Calculated properties

clean W(110) surface, bis(tert-butylimido)bis(dimethylamido)molybdenum adsorbed on a full inhibitor layer of trimethoxy(propyl)silane (bound by Si(nPr)(OMe)3 → SiC5H13O2* + CH2O* + ½ H2; 2.0 per nm²), less one molecule per cell,, slab cell with a surface area of 1.48 nm²
functional: transition-state theory on r2SCAN+rVV10
remark: not checked against measurements; the reference layer relaxed to a lower form; with estimated vibrations
Arrhenius activation energy of molecular desorption (250 °C): 2.03 eV
log10 of the prefactor of molecular desorption in s⁻¹ (250 °C): 23.5
log10 of the rate constant of molecular desorption in s⁻¹ (150 °C): -0.7
log10 of the rate constant of molecular desorption in s⁻¹ (250 °C): 3.9
log10 of the rate constant of molecular desorption in s⁻¹ (350 °C): 7.1

In2O3 in the amorphous phase, O atom (bonded to 4 In at 2.15 to 2.33 Å), quenched structure 4, no defects
functional: r2SCAN meta-GGA
remark: such values missed their lab check; a learned potential made the glass
quadrupole coupling C_Q of ¹⁷O: 3.42 MHz
field-gradient asymmetry η: 0.71

aqueous [CuI(H2O)3], distorted tetrahedral, singlet
functional: B3LYP-D4/C-PCM with no outer waters
highest harmonic wavenumber: 3838 cm-1

COS adsorbed on α-cristobalite SiO2(101) with 2.4 OSiMe3 and 2.4 OH per nm², coverage 0.61 per nm², intact
functional: r2SCAN+rVV10
remark: one of several forms of this termination; at best metastable, as a reacted form is lower in r2SCAN+rVV10
deformation energy of the surface: 0.02 eV
deformation energy of the adsorbate: 0.00 eV
interaction energy of the deformed adsorbate and surface: -0.36 eV
nonlocal dispersion term of the adsorption energy: -0.23 eV
zero-point energy change on adsorption: 0.01 eV
highest harmonic wavenumber of the adsorbate: 2096 cm-1